First-principles data

Q: What does DFT (r2SCAN) give for Sb2TeTi3 (P63/mmc, no. 194)?
A: The energy of formation is -0.62 eV per atom.

Task: estimate the r2SCAN+U result for F4FeRb2 (I4/mmm, no. 139).
Answer: energy of formation -2.83 eV per atom

Q: What does hybrid DFT (HSE06) give for F2Mg (C2/m, no. 12)?
A: The energy of formation is -3.63 eV per atom.
When F2Mg (P42/mnm) is measured, the formation enthalpy is -263.5 kcal/mol (single crystal, 298 K).

Q: What does DFT (r2SCAN) give for CoFeNa3O4 (C2, no. 5)?
A: The energy of formation is -1.55 eV per atom.

Q: What does DFT (r2SCAN) give for Au3CaSi2 (P6/mmm, no. 191)?
A: The energy of formation is -0.25 eV per atom.

Q: What does r2SCAN+U give for MnFe2O4 (I-42m)?
A: The energy of formation is -1.66 eV per atom.
Experimentally, MnFe2O4 (Fd-3m) has a formation enthalpy of -1226.3 kJ/mol (298 K).

Q: What does r2SCAN+rVV10 give for CrF5MnO (P1, no. 1)?
A: The energy of formation is -2.73 eV per atom.

Q: What does DFT (r2SCAN) give for Gd2Ge2HMg (P4/mbm, no. 127)?
A: The energy of formation is -0.77 eV per atom.

Task: estimate the r2SCAN+rVV10 result for BaGaSi (P-6m2, no. 187).
Answer: energy of formation -0.57 eV per atom

Q: What does DFT-PBE give for Mn3O4Br (P4/nmm)?
A: The energy of formation is -1.46 eV per atom.

Task: estimate the r2SCAN+rVV10 result for K4O4TeW (Cm, no. 8).
Answer: energy of formation -1.93 eV per atom

Q: What does DFT-PBE give for hexagonal BaZrSe3 (P63/mmc)?
A: The energy of formation is -1.62 eV per atom.

Task: estimate the r2SCAN+U result for AuBiFeLaO6 (Pc, no. 7).
Answer: energy of formation -1.78 eV per atom

Q: What does r2SCAN+rVV10 give for Fr2PdBr2Cl2 (Cmce)?
A: The energy of formation is -1.51 eV per atom.

Task: estimate the DFT (r2SCAN) result for Bi2Cs2Pd (Cmcm, no. 63).
Answer: energy of formation -0.51 eV per atom

Task: estimate the r2SCAN+D4 result for As2Mo4Se11 (P3, no. 143).
Answer: energy of formation -0.54 eV per atom

Q: What does DFT (r2SCAN) give for Mn4Ni4PtZn (R-3m, no. 166)?
A: The energy of formation is -0.34 eV per atom.

Q: What does r2SCAN+rVV10 give for AgRbSe (P-6m2, no. 187)?
A: The energy of formation is -0.79 eV per atom.

Q: What does DFT-PBE give for BaCuTe3Y (Cmcm, no. 63)?
A: The energy of formation is -1.27 eV per atom.

Task: estimate the r2SCAN+rVV10 result for O3RbTa (R-3, no. 148).
Answer: energy of formation -2.89 eV per atom

Task: estimate the DFT (r2SCAN) result for CoGe2Sc2 (C2/m, no. 12).
Answer: energy of formation -0.76 eV per atom

Q: What does DFT (r2SCAN) give for P2S5SeSn2 (Pc, no. 7)?
A: The energy of formation is -0.39 eV per atom.

Task: estimate the DFT (r2SCAN) result for Cd2Pt3O8 (C2/m).
Answer: energy of formation -0.79 eV per atom

Q: What does DFT-PBE give for BBe2LiO4 (Pmn21, no. 31)?
A: The energy of formation is -2.55 eV per atom.